According to DFT-r2SCAN, cubic perovskite CsMgF3 has a calculated lowest direct bandgap of 7.99 eV. At the DFT (LDA) level, Bi2 Mg2 Na1 (space group C2/m, #12) shows a formation energy of -0.30 eV per atom. At the DFT-HSE06 level, Cu1 Nb3 O8 (space group P21/c, #14) shows a calculated band gap of 2.09 eV. As measured, Cu1 Nb3 O8 (P21/c) has a band gap of 1.3 eV (300 K). At the DFT-HSE06 level, MgZn2O3 (space group Imm2) shows a formation energy of -1.92 eV per atom.